{"compound": "Hf2CoNi3Si4", "space_group": "Cm", "system": "+1.5% shear strain between [001] and [010]", "method": "PBEsol", "density of electronic states g(E) within roughly 0.2 eV on either side of the Fermi level [states/eV per atom]": 0.677, "energy difference ΔE with respect to the unstrained lattice [meV atom⁻¹]": 0.765, "stress in shear [GPa]": 1.239}
{"compound": "AlAsC2Mn4", "space_group": "P-6m2", "system": "no spin", "method": "rVV10", "density of electronic states g(E) within roughly 0.2 eV on either side of the Fermi level [states/eV per atom]": 1.078}
{"compound": "HfZrCoSi2", "space_group": "C2/m", "method": "r²SCAN", "density of electronic states g(E) within roughly 0.2 eV on either side of the Fermi level [states/eV per atom]": 0.639}
{"compound": "Ag5CuSn2", "space_group": "Pm", "system": "-0.5% uniaxial strain along [001]", "method": "PBEsol", "density of electronic states g(E) within roughly 0.2 eV on either side of the Fermi level [states/eV per atom]": 0.263}
{"compound": "Mo3Rh", "space_group": "Pm-3n", "method": "r²SCAN", "density of electronic states g(E) within roughly 0.2 eV on either side of the Fermi level [states/eV per atom]": 1.255, "modulus of rigidity (Hill average) [GPa]": 104.3, "E_VRH [GPa]": 278.2, "C11 [GPa]": 510.3, "C12 [GPa]": 164.2, "C44 [GPa]": 73.33}
{"compound": "Cu2LaNi2Ti", "space_group": "P-3m1", "method": "OFR2", "density of electronic states g(E) within roughly 0.2 eV on either side of the Fermi level [states/eV per atom]": 0.685}
{"compound": "Ge4NiRu3", "space_group": "Pm", "method": "PBEsol", "density of electronic states g(E) within roughly 0.2 eV on either side of the Fermi level [states/eV per atom]": 0.483}
{"compound": "Ag2EuGeSi", "space_group": "I4mm", "method": "PBEsol", "density of electronic states g(E) within roughly 0.2 eV on either side of the Fermi level [states/eV per atom]": 1.392, "spin polarization near the Fermi level [%]": 80.32, "max. atomic spin moment m_s [μ_B]": 6.472}
{"compound": "CdO", "space_group": "Fm-3m", "system": "+1% biaxial strain in the (110) plane", "method": "PBEsol", "density of electronic states g(E) within roughly 0.2 eV on either side of the Fermi level [states/eV per atom]": 0.237, "mean Fermi speed [10⁵ m/s]": 2.247, "energy difference ΔE with respect to the unstrained lattice [meV atom⁻¹]": 1.489, "average of the two in-plane principal stresses (tension taken as positive) [GPa]": 1.958}
{"compound": "Ti4IrNi3", "space_group": "R-3m", "system": "+1.6% biaxial strain in the (0001) plane", "method": "HSE03", "density of electronic states g(E) within roughly 0.2 eV on either side of the Fermi level [states/eV per atom]": 0.948, "energy difference ΔE with respect to the unstrained lattice [meV atom⁻¹]": 4.620, "average of the two in-plane principal stresses (tension taken as positive) [GPa]": 3.396}
{"compound": "Ni5Pt3", "space_group": "I-4m2", "method": "PBEsol", "density of electronic states g(E) within roughly 0.2 eV on either side of the Fermi level [states/eV per atom]": 1.651, "spin polarization near the Fermi level [%]": -49.91, "max. atomic spin moment m_s [μ_B]": 0.725}
{"compound": "Co2Fe2MnPd", "space_group": "P4mm", "method": "LDA", "density of electronic states g(E) within roughly 0.2 eV on either side of the Fermi level [states/eV per atom]": 0.916, "spin polarization near the Fermi level [%]": -60.65, "max. atomic spin moment m_s [μ_B]": 3.383}
{"compound": "BaNbS3", "space_group": "Pm-3m", "system": "+1.5% biaxial strain in the (001) plane, other dimensions held", "method": "r2SCAN+SOC", "density of electronic states g(E) within roughly 0.2 eV on either side of the Fermi level [states/eV per atom]": 0.293, "energy difference ΔE with respect to the unstrained lattice [meV atom⁻¹]": 6.447, "average of the two in-plane principal stresses (tension taken as positive) [GPa]": 2.907}
{"compound": "AgAu4Sn3Sr2", "space_group": "P-4m2", "method": "v2-sregTM", "density of electronic states g(E) within roughly 0.2 eV on either side of the Fermi level [states/eV per atom]": 0.364}
{"compound": "Ag3Cu3Ti2", "space_group": "Pmm2", "system": "+2.4% biaxial strain in the (001) plane", "method": "r²SCAN", "density of electronic states g(E) within roughly 0.2 eV on either side of the Fermi level [states/eV per atom]": 0.687, "energy difference ΔE with respect to the unstrained lattice [meV atom⁻¹]": 10.35, "average of the two in-plane principal stresses (tension taken as positive) [GPa]": 4.632}
{"compound": "NiIr5", "space_group": "Cmmm", "system": "+2% biaxial strain in the (001) plane", "method": "rev-vdW-DF2", "density of electronic states g(E) within roughly 0.2 eV on either side of the Fermi level [states/eV per atom]": 1.296}
{"compound": "AlIrLu", "space_group": "P-62m", "system": "-3.6% biaxial strain in the (0001) plane", "method": "r²SCAN", "density of electronic states g(E) within roughly 0.2 eV on either side of the Fermi level [states/eV per atom]": 0.727, "average of the two in-plane principal stresses (tension taken as positive) [GPa]": -2.421}
{"compound": "WZn6", "space_group": "Fm-3m", "method": "r²SCAN", "density of electronic states g(E) within roughly 0.2 eV on either side of the Fermi level [states/eV per atom]": 0.472, "modulus of rigidity (Hill average) [GPa]": 54.04, "E_VRH [GPa]": 139.9, "C11 [GPa]": 153.9, "C12 [GPa]": 93.02, "C44 [GPa]": 79.33}
{"compound": "NbPd", "space_group": "P4/nmm", "method": "HISS", "density of electronic states g(E) within roughly 0.2 eV on either side of the Fermi level [states/eV per atom]": 0.511, "mean Fermi speed [10⁵ m/s]": 4.861, "modulus of rigidity (Hill average) [GPa]": 58.46, "E_VRH [GPa]": 160.7, "C11 [GPa]": 258.2, "C12 [GPa]": 235.5}
{"compound": "Ca3LaSe4", "space_group": "Cmmm", "system": "on the lattice of Sr3LaSe4", "method": "MS-B86bl", "density of electronic states g(E) within roughly 0.2 eV on either side of the Fermi level [states/eV per atom]": 0.337}
{"compound": "GeMn2Rh3", "space_group": "P-3m1", "system": "at 6 GPa", "method": "PBEsol", "density of electronic states g(E) within roughly 0.2 eV on either side of the Fermi level [states/eV per atom]": 0.320, "spin polarization near the Fermi level [%]": 49.30, "modulus of rigidity (Hill average) [GPa]": 104.6, "E_VRH [GPa]": 274.9, "C11 [GPa]": 406.5, "C12 [GPa]": 182.3}
{"compound": "Re4SiV3", "space_group": "Pmmm", "method": "PBEsol", "density of electronic states g(E) within roughly 0.2 eV on either side of the Fermi level [states/eV per atom]": 0.537}
{"compound": "GeSe3", "space_group": "P21/m", "system": "+0.8% biaxial strain in the (001) plane", "method": "rev-vdW-DF2", "density of electronic states g(E) within roughly 0.2 eV on either side of the Fermi level [states/eV per atom]": 0.078, "energy difference ΔE with respect to the unstrained lattice [meV atom⁻¹]": 0.480, "average of the two in-plane principal stresses (tension taken as positive) [GPa]": 0.428}
{"compound": "In2PbSe2Te2", "space_group": "I-4m2", "method": "PBEsol", "remark": "doubtful: the average over energy may be far from the value at the Fermi level itself, and can even change the other way", "density of electronic states g(E) within roughly 0.2 eV on either side of the Fermi level [states/eV per atom]": 0.368}